Formula & Space group & Method & Average interband contribution to Im(ε) in the 800–2500 nm range \\
\hline
Ca3Ga3Si & C2/m & r2SCAN & 25 \\
Hf2Fe3Si & P63/mmc & r2SCAN & 41 \\
Ni5Ru & Cmmm & r2SCAN & 59 \\
Ga$_2$CuPt$_9$ & P4/mmm & r2SCAN & 40 \\
Nb$_4$C$_2$BiAs & P$\bar{6}$m2 & r2SCAN & 43 \\
BiPd$_5$ & Cmme & r2SCAN & 54 \\
Au2Ga & Cmc21 & r2SCAN & 74 \\
Rh$_3$Y$_4$ & R$\bar{3}$m & r2SCAN & 35 \\
SrZnGa & Imm2 & r2SCAN & 28 \\
Mo$_2$Ti$_4$Si$_3$C$_3$ & C2/c & r2SCAN & 34 \\
AlIrRhY$_2$ & Imm2 & r2SCAN & 33 \\
IrZr$_2$Sc & Immm & r2SCAN & 34 \\
Ag3Br4 & I41/amd & r2SCAN+rVV10 & 3.5 \\
AgBaN & C2/m & r2SCAN+rVV10 & 17 \\
Al$_3$Y$_2$Si$_4$ & Cmce & r2SCAN & 48 \\
InY$_3$Te$_2$ & Immm & r2SCAN+rVV10 & 21 \\
ZrCuSiP & P4/nmm & r2SCAN & 26 \\
Sn$_2$NbTiSb$_2$ & P4mm & r2SCAN & 19 \\
RhMoV$_2$ & P4/mmm & r2SCAN & 67 \\
Ga$_{16}$Co$_3$Zr$_4$ & P4/mmm & r2SCAN & 37 \\
HfTe3 & Cmcm & r2SCAN+rVV10 & 13 \\
AlHf$_2$Si & Amm2 & r2SCAN & 19 \\
PdYSi$_2$ & Pnma & r2SCAN & 24 \\
SnLaSb$_2$ & C222$_1$ & r2SCAN+rVV10 & 25 \\
RhTaGe & P$\bar{6}$m2 & r2SCAN & 30 \\
PtY$_4$AsSe$_2$ & P2/m & r2SCAN & 15 \\
BiSc$_4$SbSe$_2$ & P2/m & r2SCAN & 12 \\
In$_2$HfSc & P4/mmm & r2SCAN & 23 \\
CuPt$_3$Zr$_2$Si$_4$ & P$\bar{4}$m2 & r2SCAN & 28 \\
nickel monoboride & Cmcm & r2SCAN & 22 \\
Al$_{11}$Re$_4$ & P$\bar{1}$ & r2SCAN & 5.4 \\
Ru$_4$TaTi$_5$ & P4/mmm & r2SCAN & 31 \\